Calculated properties

At the DFT-HSE06 level, graphite (C) (space group P63/mmc) (+1% biaxial strain in the (0001) plane, other dimensions held) shows a calculated energy gap of 0.00 eV. Experiment gives unstrained C (graphite, P63/mmc) a band gap of 0.0 eV (0 K). According to DFT (LDA), Au (space group Im-3m) has a unit-cell parameter a of 3.222 Å.